compound & space group & case & functional & surface energy per unit area [J/m2] \\
\hline
orthorhombic LaCuZn$_2$ intermetallic & Cmcm & (001) slab, terminated by Zn over LaCu & r2SCAN & 1.24 \\
tetragonal La$_3$Ni$_2$B$_2$N$_3$ & I4/mmm & (110) slab, terminated by a half layer of Ni over La$_3$B$_2$N$_3$ & r2SCAN & 1.07 \\
tetragonal ZrCuSiP & P4/nmm & (100) slab, terminated by ZrCuSiP over ZrCuSiP & r2SCAN & 1.93 \\
cubic Cs$_2$GeCl$_6$ & Fm$\bar{3}$m & (110) slab, terminated by 2 Cl over Cs$_2$GeCl$_2$ & r²SCAN+rVV10 & 0.22 \\
CuAl3As2Se2 & P-4m2 & (114) surface, ending in CuAl3As2Se2 over CuAl3As2Se2 & r2SCAN & 0.67 \\
cubic TaW intermetallic & Fd$\bar{3}$m & (100) slab, terminated by TaW over TaW & r2SCAN & 3.70 \\
orthorhombic BaAu$_2$GeTe$_4$ & I222 & (010) slab, terminated by 2 Te over BaAu$_2$Ge & r²SCAN+rVV10 & 0.29 \\
tetragonal Ba$_2$HfTe$_2$S$_2$ & I4/mmm & (001) slab, terminated by Te over Ba & r²SCAN+rVV10 & 0.32 \\
Ba2Cu2IrO6 & R-3m & (01-12) surface, ending in BaO over Cu & r2SCAN & 0.78 \\
Pd5Ge & C2/m & (110) surface, ending in Pd over Pd and Pd & r2SCAN & 1.45 \\
TbPd2Si2 & I4/mmm & (103) surface, ending in Pd over Si & r2SCAN & 1.39 \\
purpurite (MnPO$_4$) & - & (101) slab, terminated by 2 O over O & r²SCAN+U & 0.66 \\
cubic BaAuGa intermetallic & P2$_1$3 & (100) slab, terminated by Ga over Ba & r2SCAN & 0.82 \\
LiIO3 & Pna21 & (110) surface, ending in LiO over Li & r2SCAN & 0.41 \\
monoclinic bismuth selenide Bi$_2$Se$_3$ & C2/m & (100) slab, terminated by Se over Bi and Se & r²SCAN+rVV10 & 0.32 \\
Ga4SbAs3 & P-43m & (210) surface, ending in half a plane of SbAs over Ga & r²SCAN+rVV10 & 1.08 \\
tetragonal FePd$_7$ intermetallic & I4/mmm & (101) slab, terminated by a half layer of Fe over Pd & r2SCAN & 1.93 \\
tetragonal YbSn intermetallic & P4/mmm & (100) slab, terminated by a half layer of Sn over Yb & r2SCAN & 0.96 \\
tetragonal barium nickel germanide BaNi$_2$Ge$_2$ & I4/mmm & (110) slab, terminated by a half layer of BaGe$_2$ over 2 Ni & r2SCAN & 1.10 \\
triclinic C$_{12}$H$_{12}$CdN$_{12}$ & P$\bar{1}$ & (110) slab, terminated by H over H and N & r²SCAN+rVV10 & 0.15 \\
low-temperature tetragonal La$_2$NiO$_4$ & - & (001) slab, terminated by 2 O over 2 La & r²SCAN+U & 1.15 \\
monoclinic Sr$_3$Cu$_3$(PO$_4$)$_4$ & C2/c & (10$\bar{1}$) slab, terminated by SrO over O, P, O, O, Cu, O, PO, O, O, SrCu, O, O, PO, O, Cu, O, O, P, O, SrO, SrO, O, P, O, O, Cu, O and O & r2SCAN & 0.85 \\
Ni2DyB2(11-1) surface & C2/c, no. 15 & outermost layer Dy, subsurface Ni & r2SCAN & 1.85 \\
monoclinic KCa(NH$_2$)$_3$ & P2$_1$/c & (001) slab, terminated by H over NH (out of NH$_3$), 2 H (out of NH$_3$), N and K & r2SCAN & 0.34 \\